PBEsol+DMFT run on Ge4RuP4 (space group P1), uniaxially strained by -2.25% along [100] finished: long-time d-shell moment in the paramagnet (maximum over sites) = 0.000 μ_B, largest equal-time local magnetic moment of any d shell = 1.353 μ_B